Simulation summary

orthorhombic SnGe [Cmcm], in the AlGe lattice; DFT-LDA; calculated band-gap energy 0.00 eV
monoclinic LiYCl4 [C2/m], -1% [010] uniaxial strain; rVV10; calculated band-gap energy 3.45 eV
KNaHgTe2 [I-4m2]; GW (G₀W₀@r²SCAN); calculated band-gap energy 1.07 eV
tetragonal Ba2Cr2OSe2F2 [I4/mmm]; GGA-PBEsol (remark: not the ground state); calculated band-gap energy 0.00 eV
rhombohedral CaAu4P2 [R-3m]; HSE; calculated band-gap energy 0.00 eV
PNO2F6 [C2/m], at 2 GPa; r²SCAN+D3(BJ); calculated band-gap energy 4.32 eV
orthorhombic Ga3AlP3N [Amm2]; HSE; calculated band-gap energy 0.23 eV
trigonal Bi4P2Se3 [P-3m1]; HSE06+D3; calculated band-gap energy 0.72 eV
rhombohedral CaCN2 [R-3m]; DSH; calculated band-gap energy 6.09 eV
trigonal Zn2SiO4 [P-3m1]; DFT-LDA; calculated band-gap energy 2.57 eV; vs experiment: Zn2SiO4 (willemite, R-3): band gap 5.4 eV
tetragonal MoCu2 [P4/mmm]; rev-vdW-DF2; calculated band-gap energy 0.00 eV
monoclinic Y3Sc2InN6 [C2/m], +1.2% [010] uniaxial strain; TPSSh; calculated band-gap energy 1.34 eV